Computed values

TlPbLaF₆ [P3, trigonal] | PBEsol | ρ: 7.67 g/cm3